Within r²SCAN shifted to the HSE06 gap, tetragonal Sn₅Pt₅Ta₄ (I4̄, no. 82) is found to have a n(E ⊥ c) at 589 nm of 6.30 and a refractive index nc at 589 nm of 5.80. triclinic C₁₆H₂₀O₃ (P1̄, no. 2) was studied in r²SCAN + SOC, where its valence-band spin-splitting energy equals 0.00 meV, its valence-band spin-splitting coefficient α equals 0.00 eV Å, its conduction-band spin splitting Δc equals 0.00 meV and its CB spin-splitting coefficient α equals 0.00 eV Å.